PBEsol+D3 predicts that ordered SnS$_{1.5}$Se$_{0.5}$ (space group P1, no. 1) (remark: doubtful: it includes the strain energy of another functional's geometry) has an energy relative to the P-1 order of 1.850 meV/atom.